{"compound": "diffusion of the interstitial H along the Σ11 (113)[1-10] symmetric tilt grain boundary in L12 Al3Sc", "method": "RPBE", "remark": "not checked against measurements", "E_segr vs the same defect in bulk Al3Sc (<0 = bound) [eV]": -0.73}